First-principles data

According to r²SCAN+D3(BJ), Ti4Nb2CN5(100) surface (No. 12) (9.1 Å film) has a work function Φ of 3.1 eV.
According to SOGGA, Ti5Sn(100) surface (No. 65) (8.0 Å film) has a work function Φ of 4.0 eV.